Compound & Symmetry & Theory & Remark & Formation energy from the elements [eV atom⁻¹] \\
\hline
TaRu2In & #225 & RPA@r²SCAN & - & -0.42 \\
Sn2GeSi7 & #160 & SCAN+rVV10 & doubtful: it includes the strain energy of another functional's geometry & 0.14 \\
Ba3Si5 & #189 & r2SCAN & - & -0.46 \\
Hf2CO & P4/nmm & GAM & - & -1.03 \\
TiSi2C3 & #156 & LDA & - & -0.14 \\
In5AsSb4 & #8 & LDA & - & -0.12 \\
InNiF6 & #148 & N12 & doubtful: it includes the strain energy of another functional's geometry & -2.05 \\
NbIr2 & #139 & vdW-DF & - & -0.25 \\